GFN1-xTB (tight binding) gives α-Si3N4 in P31c (-0.75% biaxial strain in the (0001) plane) a strain energy of 1.424 meV atom⁻¹ and an average of the two in-plane principal stresses (tension taken as positive) of -2.637 GPa.
PBEsol predicts that Pt2Mo-type MoNi₂ has a density of 9.929 g/cm^3, a ⟨dNN⟩ of 2.521 Å, a lattice parameter a of 2.591 Å, a lattice parameter b of 3.614 Å, a c-axis length of 7.620 Å and an average distance from the Mo site to its 12 nearest neighbors of 2.565 Å.